[PBE] β-Mg3As2 (P-3m1): compression modulus = 53 GPa